DFT results

formula; symmetry; case; functional; remark; surface energy [J/m²]
LiPd; P-6m2; (11-20) surface; r2SCAN; -; 1.2
orthorhombic Y3Ge5(135) surface; -; -; r2SCAN; -; 0.9
Nb3Al2C(221) surface; P4132, no. 213; -; r2SCAN; -; 2.4
Th3P4-type Ce3S4(332) surface; -; -; r2SCAN; -; 0.8
RbBaMn4As4; P4/mmm; (001) surface; r2SCAN; -; 0.3
Ba3RuO6(11-1) surface; P21/c, no. 14; -; r2SCAN; perhaps lowered by a distortion; 0.6
Sr3FeN3; P63/m; (10-11) surface; r2SCAN; -; 0.8
BaPtAuSn2; P4/nmm; (112) surface; r2SCAN; -; 0.7
Y3AgN(100) surface; Pm-3m, no. 221; -; r2SCAN; -; 1.0
Ni7Pt3(013) surface; Pmm2, no. 25; -; r2SCAN; -; 2.0
gurimite (barium orthovanadate); -; (0001) face; r²SCAN+rVV10; -; 0.7
HfZr5Si4(310) surface; P4/m, no. 83; -; r2SCAN; -; 2.2
Zr2Co2Zn(011) surface; Immm, no. 71; -; r2SCAN; -; 2.1
BiGa7P8Se32; I222; (001) surface; r²SCAN+rVV10; -; 0.2
Sc3MgPt2; Fd-3m; (100) surface; r2SCAN; -; 1.5
6H-Ba4Ta2O9(10-11) surface; P63/m, no. 176; -; r2SCAN; perhaps lowered by a distortion; 0.9